Simulation summary

Compound	Symmetry	Theory	Enthalpy of formation [eV per atom]
rhombohedral TlInF6	R-3	r2SCAN+rVV10	-2.4